Rb3FeF6 in I4/mmm
functional: DFT (PBEsol)
net moment: 0.50 μB/atom

Al4In4Sb5As3 in P3m1
functional: DFT (PBE)
density: 4.741 g/cm³
mean distance to the nearest neighbour: 2.674 Å
lattice constant a: 4.408 Å
lattice constant c: 29.15 Å
mean distance from the In site to its 4 nearest neighbours: 2.764 Å

CuGaW2O8 in P2, [001] axis strained uniaxially by -2.4%
functional: r2SCAN meta-GGA
calculated band gap: 0.75 eV

ordered YSc2.5Al0.5N4 in P4/mmm
functional: r2SCAN meta-GGA
energy of formation: -1.91 eV/atom

HfSSe in C2/m
functional: PBE+D3(BJ)
remark: doubtful
volume: 23.0 Å³/atom

Ru5Pt in Pmmn, -0.75% (001) biaxial strain
functional: r2SCAN meta-GGA
lattice constant a: 2.704 Å
lattice constant b: 12.83 Å
lattice constant c: 4.737 Å
density: 14.15 g/cm³
mean distance to the nearest neighbour: 2.618 Å
shortest distance from Ru to its first shell of neighbours: 2.579 Å

InGa4AlP6 in R3
functional: r2SCAN+D3(BJ)
lowest optical phonon at the zone centre (negative if imaginary): 74.17 cm⁻¹
mean electronic relative permittivity: 8.929
long-wavelength refractive index (mean over directions): 2.988

WMoS3Te in P3m1, +1.5% biaxial strain in the (0001) plane
functional: PBE+D3(BJ)
lattice constant a: 3.280 Å
lattice constant c: 12.36 Å
density: 7.257 g/cm³
mean distance to the nearest neighbour: 2.471 Å
shortest distance from S to its first shell of neighbours: 2.415 Å
longest distance from S to its first shell of neighbours: 2.431 Å